{"compound": "reaction Ni(iPr-dad)2(g) + 1/2 Si2Cl6(g) + 7/2 H2(g) → NiSi(s) + 4 CH3CCH(g) + 2 C2H4(g) + 3 HCl(g) + 4 NH3(g)", "system": "iPr-dad: 1,4-diisopropyl-1,4-diazabutadiene", "method": "rev-vdW-DF2", "remark": "this method missed its lab check, putting depositions too far uphill", "ΔE_rxn (electronic) [eV]": 9.46, "Gibbs free energy change at 200 °C for gaseous reactants and products each at 1 bar [eV]": 2.28, "Gibbs free energy change at 300 °C for gaseous reactants and products each at 1 bar [eV]": 0.86, "Gibbs free energy change at 400 °C for gaseous reactants and products each at 1 bar [eV]": -0.55}
{"compound": "MoF₆(g) + 6 SiH(CH₃)₃(g) → Mo(s) + 6 SiF(CH₃)₃(g) + 3 H₂(g)", "method": "RPBE//rev-vdW-DF2", "remark": "this method missed its lab check, putting depositions too far uphill", "ΔE_rxn (electronic) [eV]": -6.32, "Gibbs free energy change at 200 °C for gaseous reactants and products each at 1 bar [eV]": -7.51, "Gibbs free energy change at 300 °C for gaseous reactants and products each at 1 bar [eV]": -7.73, "Gibbs free energy change at 400 °C for gaseous reactants and products each at 1 bar [eV]": -7.97}